First-principles data

With r²SCAN, we obtain for WFePd$_{14}$ in P4/mmm, #123 a mean Bader charge (W) of 1.22 e, a mean Bader charge (Fe) of 0.89 e and a mean Bader charge (Pd) of -0.15 e.
With r²SCAN shifted to the HSE06 gap, we obtain for the strontium zinc iridium oxide Sr₂ZnIrO₆ in I4/m a refractive index at 589 nm (across c) of 2.95 and a refractive index at 589 nm (along c) of 3.16.
Calculations on Sc$_{5}$ZrSn$_{3}$ in P6$_{3}$/mcm, #193 with r²SCAN yield a states at the Fermi level per eV per atom of its element (Sc 3d) of 0.74, a states at the Fermi level per eV per atom of its element (Zr 4d) of 1.18, a states at the Fermi level per eV per atom of its element (Sn 5s) of 0.010 and a states at the Fermi level per eV per atom of its element (Sn 5p) of 0.090.
With r²SCAN+rVV10, we obtain for Ca$_{4}$ScSe$_{5}$ in I4/mmm, #139 a permittivity at 633 nm (ε1) of 4.3 and a permittivity at 633 nm (ε2) of 0.52.
With r²SCAN+rVV10, we obtain for CuPdCl$_{6}$ in C2/m, #12 a hole density of states mass of 4.6 m_e, an effective density of valence states at 300 K of 2.5e+20 per cm³ and a distance to the next valence band of its spin of 0.45 eV.
Calculations on Sc$_{3}$ZrO in P4/mmm, #123 with r²SCAN yield an interband ε2 (0.5 eV) of 42, an interband ε2 (0.75 eV) of 30, an interband ε2 (1 eV) of 27, an interband ε2 (1.25 eV) of 28, an interband ε2 (1.5 eV) of 19 and an interband ε2 (2 eV) of 14.
Calculations on Au4Zn3 in I4/mmm with r²SCAN yield a nearest neighbours (Au–Zn) of 2.64 Å and a nearest neighbours (Au–Au) of 2.76 Å.
With r²SCAN, we obtain for Ag4AlF7 in C2/m an electron effective mass of 0.53 electron masses.